DFT results

Q: What does transition-state theory on rev-vdW-DF2//r²SCAN+rVV10 give for the reaction Ru(tmm)(CO)3 → Ru(tmm)(CO)2* + CO* (Ru(tmm)(CO)3 = tricarbonyl(trimethylenemethane)ruthenium) at a full inhibitor layer of 1-hexyne (bound by BuCCH → C6H9* + ½ H2; 5.6 per nm²) on bare TiN(100) (1.78 nm² cell, gas at 10 Pa) (remark: not checked against measurements; a higher saddle may lie on the way; a spectator ligand has slipped on or left its metal; an unconfirmed saddle; its electronic state is in doubt; the inhibitors move aside, over an unknown barrier; the product can fall back, so it assumes a further step that takes 1 s; with estimated vibrations)?
A: The log10 of the net rate per site in s⁻¹ at 150 °C, ignoring competing reactions is -33.4, the log10 of the net rate per site in s⁻¹ at 250 °C, ignoring competing reactions is -29.6 and the log10 of the net rate per site in s⁻¹ at 350 °C, ignoring competing reactions is -27.0.

Q: What does ωB97M-V/SMD//B3LYP-D4 give for the combined attack of HF and H₃O⁺ on a GaF₂(H₂O)-OGa(OH)₂(H₂O) cluster representing Ga₂O₃ with Ga–O bond rupture in aqueous medium (3 further explicit waters, etchant at 1 mol/L, its parts already together, a path on which the metal first binds the new group) (remark: this method missed its lab check; the metal has fewer neighbors than in many solids, so may react far more easily than its film; the metal may hold too few waters; ωB97M-V's barriers on metals are below measured ones; forms with a further bridge, which can be much lower, were left out)?
A: The gas-phase ΔE_el part of the activation Gibbs energy at 25 °C is 148.8 kJ/mol, the continuum solvation component of the Gibbs free energy barrier at 25 °C is -101.5 kJ/mol, the zero-point energy contribution to the Gibbs free energy of activation at 25 °C is -5.1 kJ/mol, the thermal enthalpy contribution to ΔG‡ at 25 °C is -0.2 kJ/mol and the -TΔS term in the Gibbs free energy barrier at 25 °C is -1.6 kJ/mol.

Q: What does r²SCAN on HSE06 geometries give for the Zn–Fe complex (Zn_{Si}–Feᵢ) in diamond cubic Si (charge 0, spin 2, about Cs symmetry, nucleus: Si with 4 Si at 2.36 to 2.41 Å and 1 Fe at 2.75 Å, 2.75 Å from the atom with the most spin)?
A: The Voronoi spin population of the atom is 0.030 electrons.

Task: estimate the B2GP-PLYP-D3(BJ)//ωB97X-D3(BJ) result for the gas-phase ion-pair formation e⁻ + MgCp(NCO) → Mg(NCO)⁺ + Cp⁻ + e⁻ (remark: not checked against measurements).
Answer: thermochemical threshold E_th(0 K) 9.59 eV

Q: What does r²SCAN-D4//ωB97X-D3(BJ) give for gaseous ZrBr2 (name: zirconium dibromide) (remark: not a one-electron transition, so may not be a spectrum's first strong band)?
A: The ionisation energy (vertical) is 7.49 eV.

Task: estimate the ωB97M-V//ωB97X-D3(BJ) result for the gas-phase dissociation CF3C≡CH → CF3 + C2H (parent molecule: 3,3,3-trifluoropropyne) (remark: not checked against measurements).
Answer: bond dissociation energy at 0 K 5.52 eV

Task: estimate the PBE0-D3(BJ)//ωB97X-D3(BJ) result for the gas-phase dissociative ionization e⁻ + Ir(C2H4)2 → Ir(C2H4) + C2H4⁺ + 2 e⁻ (remark: not checked against measurements).
Answer: thermochemical threshold E_th(0 K) 12.57 eV

Task: estimate the rev-vdW-DF2//r²SCAN+rVV10 result for an inhibitor layer of 1,3-diisopropylimidazol-2-ylidene (bound by IiPr → IiPr*) on a-Al₂O₃ (7.2 OH/nm²) (1.11 nm² cell) (remark: r2SCAN+rVV10 missed its lab check on layers' densities and losses; one more molecule would fit; one patch of a glass that a learned potential made; the slab has a lower form).
Answer: incremental reaction energy per molecule from 0 to 0.9 molecules per nm² -1.91 eV and incremental reaction energy per molecule from 0.9 to 1.8 molecules per nm² -0.50 eV

Q: What does B2GP-PLYP-D3(BJ)//ωB97X-D3(BJ) give for dissociative electron capture by Ga(OH)₂ in the gas phase giving Ga(OH) + OH⁻ (remark: not checked against measurements)?
A: The thermochemical threshold E_th(0 K) is 0.42 eV.

Task: estimate the harmonic transition-state theory on RPBE//rev-vdW-DF2 result for *CHC → *C2 + *H on NbSi₂(101̄2) (Si-terminated).
Answer: log10 of the forward rate constant in s⁻¹ at 200 °C -3.3, log10 of the forward rate constant in s⁻¹ at 300 °C -0.4, log10 of the forward rate constant in s⁻¹ at 400 °C 1.7 and log10 of the reverse rate constant in s⁻¹ at 300 °C, per site at unit coverages 4.9

Q: What does PBEsol give for wurtzite AlN with 16.7% Mg and 16.7% Ti on the cation sublattice (stress-free, one quasi-random Al32Mg8Ti8N48 cell)?
A: The open-circuit LA velocity along c, v_L^D is 9.04 km/s.

Task: estimate the transition-state theory on rev-vdW-DF2//r²SCAN+rVV10 (no better than guessing on published processes) result for the initial uptake of tricarbonyl(1,3-cyclohexadiene)ruthenium after the inhibitor (dimethylamino)trimethylsilane (100 Pa; a full layer wherever it stays) on bare TiN(100) versus amorphous SiO2 with 4.1 OH per nm² (precursor at 10 Pa) (remark: this method missed its lab check on sticking probabilities; first steps on ideal surfaces, not a film's selectivity; one patch of a glass that a learned potential made; the limits are for a further step that takes 1 s or no time; the slab has a lower form; this approach missed its lab check on selectivity; uptake on SiO2 is rough; uptake on TiN(100) may be too high).
Answer: lower limit of log10(uptake rate on TiN(100) / uptake rate on SiO₂) at 150 °C 20.1, lower limit of log10(uptake rate on TiN(100) / uptake rate on SiO₂) at 250 °C 16.0, upper bound of the log10 uptake-rate ratio of TiN(100) to SiO₂ at 150 °C 56.3 and upper bound of the log10 uptake-rate ratio of TiN(100) to SiO₂ at 250 °C 45.3